Computed values

## TiWN2 (space group R-3m, #166), at a pressure of 6 GPa
DFT (PBE) results
relative change in volume ΔV/V_0: -1.801 %

## SnPb5Si2 (space group P3m1, #156), at a pressure of 1.5 GPa
DFT (PBE) results
relative change in volume ΔV/V_0: -4.276 %

## Na2PdC2 (space group P-3m1, #164), at a pressure of 5 GPa
DFT (r2SCAN) results
relative change in volume ΔV/V_0: -10.23 %

## Ni4FeRu3 (space group R-3m, #166), at a pressure of 2.5 GPa
DFT (PBE) results
relative change in volume ΔV/V_0: -1.101 %

## Mg2Zn3O5 (space group R3m), at 6 GPa
DFT (PBE) results
relative change in volume ΔV/V_0: -4.319 %

## WMoS2Se2 (space group P-6m2), at 6 GPa
PBE+D3(BJ) results
relative change in volume ΔV/V_0: -7.789 %

## TiSiC2 (space group P63mc), at 8 GPa
DFT (PBE) results
relative change in volume ΔV/V_0: -4.116 %

## PtNi5Al2 (space group R-3m, #166), at a pressure of 4 GPa
DFT (PBE) results
relative change in volume ΔV/V_0: -2.045 %

## anatase TiO2, at a pressure of 4 GPa
DFT (PBE) results
relative change in volume ΔV/V_0: -2.243 %

## Zr2Ni (space group I4/mcm), at 3 GPa
DFT (PBEsol) results
relative change in volume ΔV/V_0: -2.206 %

## SrAl2Si2 (space group P-3m1, #164), at a pressure of 2 GPa
DFT (r2SCAN) results
relative change in volume ΔV/V_0: -2.913 %

## Ti2Se2STe (space group P3m1, #156), at a pressure of 8 GPa
PBE+D3(BJ) results
relative change in volume ΔV/V_0: -12.43 %

## Li2AsCl (space group P-6m2, #187), at a pressure of 6 GPa
DFT (PBEsol) results
relative change in volume ΔV/V_0: -13.87 %

## Cu3Al3N2F6 (space group P-4m2, #115), at a pressure of 2 GPa
DFT (PBE) results
relative change in volume ΔV/V_0: -2.057 %

## Cd2Ga2O5 (space group P-3m1), at 2 GPa
rev-vdW-DF2 results
relative change in volume ΔV/V_0: -2.415 %

## NaAgB2Se4 (space group I422, #97), at a pressure of 2 GPa
DFT (PBEsol) results
relative change in volume ΔV/V_0: -3.691 %

## Li16Sb2N8O (space group R-3, #148), at a pressure of 6 GPa
DFT (PBE) results
relative change in volume ΔV/V_0: -6.466 %

## InTaSe4 (space group P-6m2, #187), at a pressure of 2 GPa
r²SCAN+D3(BJ) results
relative change in volume ΔV/V_0: -5.051 %

## Ti6AlSiC4 (space group P-6m2, #187), at a pressure of 2 GPa
DFT (PBE) results
relative change in volume ΔV/V_0: -1.146 %

## gamma-TiCu (space group P4/nmm, #129), at a pressure of 16 GPa
DFT (PBEsol) results
relative change in volume ΔV/V_0: -8.678 %

## Hf2RuNiSi2 (space group R-3m), at 1.5 GPa
DFT (LDA) results
relative change in volume ΔV/V_0: -0.927 %

## TlGaBi2 (space group P4/mmm, #123), at a pressure of 6 GPa
DFT (PBE) results
relative change in volume ΔV/V_0: -11.02 %

## MgSnS2 (space group P4/nmm), at 4 GPa
r²SCAN+rVV10 results
relative change in volume ΔV/V_0: -14.73 %

## BaMnSb2 (space group I4/mmm, #139), at a pressure of 4 GPa
DFT (PBEsol) results
relative change in volume ΔV/V_0: -7.577 %

## BaCaTi2O6 (space group P4/mmm, #123), at a pressure of 12 GPa
DFT (r2SCAN) results
relative change in volume ΔV/V_0: -5.554 %

## Rh2NiAgAl12 (space group I4/mmm, #139), at a pressure of 2 GPa
DFT (PBEsol) results
relative change in volume ΔV/V_0: -1.699 %

## PbSiAs2 (space group R3m, #160), at a pressure of 4.5 GPa
r²SCAN+D3(BJ) results
relative change in volume ΔV/V_0: -11.84 %

## Hf3Ti3C4 (space group P3m1, #156), at a pressure of 16 GPa
DFT (r2SCAN) results
relative change in volume ΔV/V_0: -8.693 %

## Ti4O5 (space group I4/m, #87), at a pressure of 12 GPa
DFT (PBE) results
relative change in volume ΔV/V_0: -5.110 %

## RuMo2Si6 (space group P-3m1, #164), at a pressure of 1.5 GPa
DFT (r2SCAN) results
relative change in volume ΔV/V_0: -0.850 %

## Cs2TiCl3Br3 (space group R3m, #160), at a pressure of 3 GPa
DFT (PBEsol) results
relative change in volume ΔV/V_0: -14.43 %

## BaCaZr2O6 (space group P4/mmm, #123), at a pressure of 3 GPa
DFT (PBE) results
relative change in volume ΔV/V_0: -1.881 %